B4O5N3H7 (P2_1, no. 4)
functional: the Bethe-Salpeter equation (on r2SCAN's bands)
lowest singlet exciton binding energy from the Bethe–Salpeter equation: 1.672 eV
E(S_1) − E(T_1): 368.1 meV
lowest bright exciton oscillator strength for optimally polarised light: 22.7 per nm³
total oscillator strength density of the lowest-lying bright exciton: 7.58 per nm³
E(first non-dark singlet) − E(S_1): 0.000 meV
splitting between the lowest singlet and the lowest bright exciton: 0.000 meV

AgCuHg2AsI3 (Pmc21), temperature: 600
functional: PET-MAD, anharmonic (SCPH), on a structure that the potential relaxed and DFT didn't
lowest static phonon frequency in the supercell at 600 K (SCPH, machine-learned potential): 6 cm^-1
static frequency of the softest cell-doubling mode at 600 K (SCPH, machine-learned potential): 6 cm^-1
lowest static optical phonon frequency at Γ (SCPH, ML potential, 600 K): 15 cm^-1
static-limit frequency of the softest q = 0 optical phonon (if polar) at 600 K from SCPH with a machine-learned force field: 15 cm^-1
σ^A (600 K, SCPH, MLIP, incl. zero-point motion): 0.52
equilibrium volume at 600 K (SCPH, MLIP): 33.92 Å3/atom

MgAl4Ti5N10 (P3m1, no. 156), spin-orbit: if heavy
functional: isotropic Eliashberg theory in r2SCAN
isotropic Migdal–Eliashberg critical temperature: 18.4 K

D022 TaPd3(114) surface
functional: r²SCAN
work function φ: 4.5 eV

Ba3Al2Sb4 (C2/c, no. 15), temperature: 900, bands: hse06, carriers: holes, doping: 19
functional: perturbation theory (r2SCAN)
high-frequency dielectric constant used as input to AMSET: 9.7

La2Co2O5 (Pnma)
functional: r2SCAN+U
mass density: 6.34 g cm⁻³
E_compound − E_competing phases: 24 meV atom⁻¹

Na3HTe (Pnma, no. 62)
functional: r²SCAN
ΔH_f: -0.7 eV atom⁻¹

SrNi6Al6TiO18 (R-3)
functional: r2SCAN+U
bulk elastic modulus: 190 GPa

TlCu3In6GeSe13 (R3, no. 146)
functional: an optimally tuned hybrid with spin-orbit coupling
theoretical energy gap: 1.6 eV

MnAg3 (P4/nmm), (110) surface
functional: r²SCAN
work function φ: 4.1 eV

AlV(BO3)2 (R-3)
functional: r2SCAN+U
mass density: 3.84 g cm⁻³
E_compound − E_competing phases: 0 meV atom⁻¹

Cu3Si (P63/mmc)
functional: r²SCAN
mass density: 7.82 g cm⁻³
E_compound − E_competing phases: 23 meV atom⁻¹
cohesive energy per atom: 4.14 eV atom⁻¹
DOS(E_F): 0.25 per eV per atom

ordered MgSe0.5S0.5 (Pna2_1, no. 33)
functional: HSE06
a-axis lattice thermal conductivity at 300 K (BTE, HSE06): 10.51 W/m·K
κ_L along b at 300 K (BTE, HSE06): 10.26 W/m·K
κ_L along c at 300 K (HSE06, phonon BTE): 11.46 W/m·K
κ-weighted median phonon MFP (HSE06, BTE, 300 K): 104.3 nm
isotopically pure mean κ_L at 300 K (HSE06, BTE): 11.26 W/m·K
4ph share of the total scattering rate of heat-carrying phonons at 300 K (HSE06 phonon BTE): 8.9 %

LiBi3S5 (P-1)
functional: r2SCAN+rVV10
remark: without LO-TO splitting
highest optical phonon frequency at Γ: 281 cm^-1

AgMnSe2 (R3m, no. 160)
functional: r²SCAN
min(E_non-FM) − E_FM: 40 meV per magnetic atom

Cs6Ta5ReOCl2F32 (P1, no. 1)
functional: HSE06
theoretical energy gap: 3.0 eV